LAK on r2SCAN geometries predicts that a Ga atom (bonded to 4 O at 1.83 to 1.88 Å) in a-InGaZnO4 obtained at a quenching rate of 3 K ps⁻¹ (quenched structure 3, no defects) (remark: such values missed their lab check; a learned potential made the glass) has a C_Q (e²qQ/h) of ⁷¹Ga of 16.2 MHz.
HSE06-D3(BJ)//r2SCAN+rVV10 with a CCSD(T) cluster correction gives the etch step (*O)2SiF2 + HCl(g) → (*O)SiClF2 + *OH (HCl breaking the Si-O back bond; once the site has reacted with 1 HF) on a-SiO2 slab carrying 1.4 free OH per nm² of surface (fourfold-coordinated Si, initially 1.58/1.58 Å from its F neighbors and 1.59/1.60 Å from its O neighbors, 1.60 Å bond dissociates, 1.45 nm² simulation cell) (remark: r2SCAN+rVV10 missed its lab check on barriers; one patch of a glass that a learned potential made; one site of one small amorphous model; the surface is metastable, as it has a lower form) an E_act (adsorbed reactants → TS) of 1.41 eV, a barrier height relative to the separated reactants of 1.08 eV, a reverse barrier height of 0.81 eV and an effective activation energy Ea,eff (greatest rise from any state to any later state) of 1.41 eV.
rev-vdW-DF2 gives Hf substituting for one Ta atom at a depth of 4.2 Å in Si-terminated TaSi2(10-12) a Hf height above the topmost atoms of the clean surface of -4.14 Å, an off-center displacement of Hf of 0.02 Å, a nearest Hf–Si separation of 2.64 Å, a nearest Hf–Ta separation of 3.18 Å, a Bader net atomic charge Q(Hf) of 1.21 e and a Δr_max (host atoms) of 0.05 Å.
DFT (r2SCAN) predicts that the chromium interstitial in beta-Si3N4 (in the lowest-lying minimum on its diffusion path) (remark: the supercell may bias an open shell's anisotropy; not checked against measurements) has a lowest diagonal component of the elastic dipole tensor in its principal axes, for charge state +1 and a Fermi level at the valence band edge (positive if it swells the crystal) of 2.3 eV, a P2 (principal elastic dipole components ordered P1 ≤ P2 ≤ P3, positive = expansive), q = +1, EF = E_VBM of 6.5 eV and a largest elastic dipole eigenvalue at charge +1, Fermi energy at the valence-band maximum (positive if the lattice expands) of 6.5 eV.
TASK on r2SCAN geometries gives Ge (Fd-3m) with P on 3.12% of the Ge sites (1.4×10²¹ cm⁻³) (periodic array of neutral dopants, at the undoped r2SCAN lattice, no spin-orbit coupling, conduction band edge taken at L) (remark: the same calculation in HSE06 missed its lab check; the Fermi level is uncertain; the sampled k-points may miss some valleys) a Fermi energy referenced to the VBM of 1.287 eV and a doping-induced increase in optical bandgap of 0.631 eV.
binary-encounter-Bethe (BEB) theory on Hartree-Fock orbitals with an ωB97M-V threshold gives gaseous InMe2I (name: iododimethylindium) (remark: not checked against measurements) a total ionisation cross section σ_ion for 10 eV electrons of 0.317 Å², a total ionisation cross section σ_ion for 12 eV electrons of 1.67 Å², a total ionisation cross section σ_ion for 15 eV electrons of 3.72 Å², a total ionisation cross section σ_ion for 20 eV electrons of 7.36 Å², a total ionisation cross section σ_ion for 30 eV electrons of 11.7 Å² and a total ionisation cross section σ_ion for 50 eV electrons of 14.9 Å².
r2SCAN+rVV10 predicts that a Cl atom (bonded to 3 Ru of the surface; one of 3 alike) of the adsorbed product of the step TiCl2* → TiCl* + Cl* (earlier: TiCl4 dissociates at its bond to Cl, then the fragment gives Cl to the face) on clean Ru(0001) surface (adsorbed at an areal density of 0.99/nm²) (remark: the product may have lower forms) has a smallest r(Cl–Ru) to a substrate atom of 2.46 Å, a largest Cl(adsorbate)–Ru(surface) bond distance of 2.49 Å and a height h above the top non-H atom of the adsorbate-free slab of 1.9 Å.
rev-vdW-DF2//r2SCAN+rVV10 gives ZnEt2 adsorbed on bare GaN(10-10) (coverage 0.55 per nm², reacted: split into ZnC2H5 (on N) and C2H5 (on Ga), 1 Zn-C bond opened) (remark: not checked against measurements; other products may be lower) an E_ads for reactive adsorption from the gas phase (negative if exothermic) of -2.46 eV.
PBE0-D3(BJ)//ωB97X-D3(BJ) predicts that the gas-phase dissociative ionization e⁻ + Al(OMe) → Al + OCH3⁺ (rearranged) + 2 e⁻ (remark: not checked against measurements) has a thermochemical reaction threshold ΔE(0 K) of 12.15 eV.
DFT (r2SCAN) predicts that an excess nitrogen atom in a-Ta4N5 (in one cell, at the most stable site, with nearby atoms Ta 2.11, Ta 2.15, Ta 2.17, Ta 2.19, Ta 2.32 Å away) (remark: a most stable site has a host atom moved to another place, and a lower one may have been missed; a learned potential made the glass) has a Bader atomic charge q(N) of -1.65 e, an estimated partial volume per N atom of 2.0 Å^3 and a maximum atomic displacement in the host (occurring for N) of 2.51 Å.
ωB97M-V//r2SCAN+rVV10 predicts that the reaction MoO2Cl2 → MoO2Cl* + Cl* (dissociative adsorption) on clean w-ZnO(10-10) (lateral cell area of 1.34 nm²) (remark: not checked against measurements) has an adsorption energy of the reactant before it reacts (negative values mean binding) of -2.53 eV and a reaction energy ΔE, separated reactants → product of -3.19 eV.
r2SCAN-D4//ωB97X-D3(BJ) gives the gas-phase reaction WF6 + Si(OCH3)(OSiH3)3 → W(OSi(OSiH3)3)F5 + CH3F (second reactant: a molecular model of a methoxy group; surface modeled: silica) (remark: not checked against measurements) a heat of reaction ΔH at 298 K of -10.9 kJ/mol.
HISS predicts that the fluorine interstitial in monoclinic HfO2 (spin magnetic moments of 1 and 0 μB in charge states 0 and -1, respectively, metastable in charge state 0) (remark: such barriers missed their lab check, and real ones can be far lower) has a ΔEb for electron capture, q = 0 (classical, from potential energy curves along the configuration coordinate) of 1.29 eV and a Marcus electron-capture barrier, q = 0 of 1.46 eV.
scalar-relativistic Hartree-Fock gives an isolated neutral Mo–Tc atom pair (lowest-energy electronic solution found, vs. two non-interacting atoms) (remark: not checked against measurements) a V(r = 0.7 Å) of 885.5 eV, a V(r = 0.8 Å) of 526.9 eV, a V(r = 0.9 Å) of 309.5 eV, a V(r = 1 Å) of 183.3 eV, a V(r = 1.1 Å) of 110.0 eV and a V(r = 1.2 Å) of 66.79 eV.
scalar-relativistic MP2 gives an isolated neutral Cl–Sb atom pair (lowest state found, impact parameter b = 0, vs. Ecm) (remark: not checked against measurements) a minimum interatomic separation R_min in a collision at 1000 eV of 0.587 Å.
ωB97X-D3(BJ) gives gaseous RhF2⁺ (triplet, cation of: rhodium difluoride) a zero-point vibrational energy of 0.123 eV.